triclinic LiMnP4O12 (space group #1); r²SCAN+U; nearest neighbours (P–O) 1.46 Å; nearest neighbours (Li–O) 1.82 Å; nearest neighbours (Mn–O) 1.90 Å